{"formula": "diamond cubic Si", "sg": "Fd-3m, #227", "case": "pair made of Se at a substitutional site and Se at a substitutional site, energetically preferred configuration in each charge state", "xc": "HSE06", "remark": "a charge isn't stable at this strain", "thermodynamic transition level +1/0 above the valence band edge for +2% biaxial strain on (001), in the most stable defect orientation [eV]": 0.800}